Crystal & Theory & Remark & Formation energy (against BH3(g), H2O(g), CH4(g) and H2(g)) [eV] \\
\hline
BOC(CH3)(CHC(CH3)(O))(ads) on Ru(0001) & r2SCAN+rVV10//rev-vdW-DF2 & the same calculation in rev-vdW-DF2 missed its lab check; some starts fell apart, so it may be short-lived & 2.27 \\